Simulation summary

trigonal F6H8N2Ti in P-3m1, No. 164 by r2SCAN+SOC -> spin splitting ΔE_VB 0.00 meV, spin-splitting parameter α of the valence band 0.00 eV Å, spin-splitting energy ΔE (CB) 0.00 meV, spin-splitting strength α in the conduction band 0.00 eV Å
hexagonal AgAl2AuO4 in P-6m2, No. 187 by r2SCAN+SOC -> spin splitting ΔE_VB 0.00 meV, spin-splitting energy ΔE (CB) 0.00 meV
monoclinic BeCs4H6 in Cm, No. 8 by r2SCAN+SOC -> spin splitting ΔE_VB 23 meV, spin-splitting energy ΔE (CB) 13 meV, spin-splitting strength α in the conduction band 0.08 eV Å
monoclinic HIrS2 in P2_1/m, No. 11 by r2SCAN+SOC -> spin splitting ΔE_VB 0.00 meV, spin-splitting parameter α of the valence band 0.00 eV Å, spin-splitting energy ΔE (CB) 0.00 meV, spin-splitting strength α in the conduction band 0.00 eV Å
monoclinic CdK2Te4Zn2 in C2/m, No. 12 by r2SCAN+SOC -> spin splitting ΔE_VB 0.00 meV, spin-splitting parameter α of the valence band 0.00 eV Å, spin-splitting energy ΔE (CB) 0.00 meV, spin-splitting strength α in the conduction band 0.00 eV Å
orthorhombic perovskite CaO3Ti by r2SCAN+SOC -> spin splitting ΔE_VB 0.00 meV, spin-splitting parameter α of the valence band 0.00 eV Å, spin-splitting energy ΔE (CB) 0.00 meV, spin-splitting strength α in the conduction band 0.00 eV Å
rhombohedral O2Pd in R-3m, No. 166 by r2SCAN+SOC -> spin splitting ΔE_VB 0.00 meV, spin-splitting parameter α of the valence band 0.00 eV Å, spin-splitting energy ΔE (CB) 0.00 meV, spin-splitting strength α in the conduction band 0.00 eV Å
tetragonal AgH2Rb in I-42d, No. 122 by r2SCAN+SOC -> spin splitting ΔE_VB 0.00 meV, spin-splitting energy ΔE (CB) 35 meV
triclinic N6Sr5Ti2 in P-1, No. 2 by r2SCAN+SOC -> spin splitting ΔE_VB 0.00 meV, spin-splitting parameter α of the valence band 0.00 eV Å, spin-splitting energy ΔE (CB) 0.00 meV, spin-splitting strength α in the conduction band 0.00 eV Å
orthorhombic FHg2Rb in Cmcm, No. 63 by r2SCAN+SOC -> spin splitting ΔE_VB 0.00 meV, spin-splitting parameter α of the valence band 0.00 eV Å, spin-splitting energy ΔE (CB) 0.00 meV, spin-splitting strength α in the conduction band 0.00 eV Å
rhombohedral O6SeSr3 in R-3, No. 148 by r2SCAN+SOC -> spin splitting ΔE_VB 0.00 meV, spin-splitting parameter α of the valence band 0.00 eV Å, spin-splitting energy ΔE (CB) 0.00 meV, spin-splitting strength α in the conduction band 0.00 eV Å
orthorhombic FGaO in Pmmn, No. 59 by r2SCAN+SOC -> spin splitting ΔE_VB 0.00 meV, spin-splitting parameter α of the valence band 0.00 eV Å, spin-splitting energy ΔE (CB) 0.00 meV, spin-splitting strength α in the conduction band 0.00 eV Å
orthorhombic GaInLa2Se5 in Cmc2_1, No. 36 by r2SCAN+SOC -> spin splitting ΔE_VB 0.00 meV, spin-splitting energy ΔE (CB) 0.00 meV, spin-splitting strength α in the conduction band 0.26 eV Å
monoclinic C6H4N2S2 in P2_1/c, No. 14 by r2SCAN+SOC -> spin splitting ΔE_VB 0.00 meV, spin-splitting parameter α of the valence band 0.00 eV Å, spin-splitting energy ΔE (CB) 0.00 meV, spin-splitting strength α in the conduction band 0.00 eV Å
AgSbSe2 in C2/c by r2SCAN+SOC -> spin splitting ΔE_VB 0.00 meV, spin-splitting parameter α of the valence band 0.00 eV Å, spin-splitting energy ΔE (CB) 0.00 meV, spin-splitting strength α in the conduction band 0.00 eV Å
cubic ordered RbIn0.5Ga0.5Br3 in Fm-3m, No. 225 by r2SCAN+SOC -> spin splitting ΔE_VB 0.00 meV, spin-splitting parameter α of the valence band 0.00 eV Å, spin-splitting energy ΔE (CB) 0.00 meV, spin-splitting strength α in the conduction band 0.00 eV Å
TlAcI4 in C2/m by r2SCAN+SOC -> spin splitting ΔE_VB 0.00 meV, spin-splitting parameter α of the valence band 0.00 eV Å, spin-splitting energy ΔE (CB) 0.00 meV, spin-splitting strength α in the conduction band 0.00 eV Å
triclinic C26H31NO3 in P1, No. 1 by r2SCAN+SOC -> spin splitting ΔE_VB 1 meV, spin-splitting energy ΔE (CB) 0.00 meV
HgCdS2 in R3m by r2SCAN+SOC -> spin splitting ΔE_VB 7 meV, spin-splitting parameter α of the valence band 0.43 eV Å, spin-splitting energy ΔE (CB) 0.00 meV, spin-splitting strength α in the conduction band 0.22 eV Å
rhombohedral Al2Cl8InK in R-3, No. 148 by r2SCAN+SOC -> spin splitting ΔE_VB 0.00 meV, spin-splitting parameter α of the valence band 0.00 eV Å, spin-splitting energy ΔE (CB) 0.00 meV, spin-splitting strength α in the conduction band 0.00 eV Å
triclinic C13H8Cl4N2 in P-1, No. 2 by r2SCAN+SOC -> spin splitting ΔE_VB 0.00 meV, spin-splitting parameter α of the valence band 0.00 eV Å, spin-splitting energy ΔE (CB) 0.00 meV, spin-splitting strength α in the conduction band 0.00 eV Å
triclinic Cl5NbP4S10 in P-1, No. 2 by r2SCAN+SOC -> spin splitting ΔE_VB 0.00 meV, spin-splitting parameter α of the valence band 0.00 eV Å, spin-splitting energy ΔE (CB) 0.00 meV, spin-splitting strength α in the conduction band 0.00 eV Å
PdBr3 in C2/c by r2SCAN+SOC -> spin splitting ΔE_VB 0.00 meV, spin-splitting parameter α of the valence band 0.00 eV Å, spin-splitting energy ΔE (CB) 0.00 meV, spin-splitting strength α in the conduction band 0.00 eV Å
tetragonal BeIn2S4 in I-42m, No. 121 by r2SCAN+SOC -> spin splitting ΔE_VB 0.00 meV, spin-splitting energy ΔE (CB) 0.00 meV
monoclinic ordered AgGaSe0.5S1.5 in C2, No. 5 by r2SCAN+SOC -> spin splitting ΔE_VB 4 meV, spin-splitting parameter α of the valence band 0.13 eV Å, spin-splitting energy ΔE (CB) 0.00 meV, spin-splitting strength α in the conduction band 0.11 eV Å
orthorhombic MgCl2·4H2O in Pbcn, No. 60 by r2SCAN+SOC -> spin splitting ΔE_VB 0.00 meV, spin-splitting parameter α of the valence band 0.00 eV Å, spin-splitting energy ΔE (CB) 0.00 meV, spin-splitting strength α in the conduction band 0.00 eV Å
rhombohedral B6Ba2CaO12 in R-3, No. 148 by r2SCAN+SOC -> spin splitting ΔE_VB 0.00 meV, spin-splitting parameter α of the valence band 0.00 eV Å, spin-splitting energy ΔE (CB) 0.00 meV, spin-splitting strength α in the conduction band 0.00 eV Å
triclinic F10NbSb in P-1, No. 2 by r2SCAN+SOC -> spin splitting ΔE_VB 0.00 meV, spin-splitting parameter α of the valence band 0.00 eV Å, spin-splitting energy ΔE (CB) 0.00 meV, spin-splitting strength α in the conduction band 0.00 eV Å
hexagonal GaLuO3 in P6_3/mmc, No. 194 by r2SCAN+SOC -> spin splitting ΔE_VB 0.00 meV, spin-splitting parameter α of the valence band 0.00 eV Å, spin-splitting energy ΔE (CB) 0.00 meV, spin-splitting strength α in the conduction band 0.00 eV Å
orthorhombic BrCN3Y2 in Cmmm, No. 65 by r2SCAN+SOC -> spin splitting ΔE_VB 0.00 meV, spin-splitting parameter α of the valence band 0.00 eV Å, spin-splitting energy ΔE (CB) 0.00 meV, spin-splitting strength α in the conduction band 0.00 eV Å
orthorhombic B3H12KSr in Pna2_1, No. 33 by r2SCAN+SOC -> spin splitting ΔE_VB 2 meV, spin-splitting energy ΔE (CB) 4 meV
monoclinic B2F8Sn in C2/m, No. 12 by r2SCAN+SOC -> spin splitting ΔE_VB 0.00 meV, spin-splitting parameter α of the valence band 0.00 eV Å, spin-splitting energy ΔE (CB) 0.00 meV, spin-splitting strength α in the conduction band 0.00 eV Å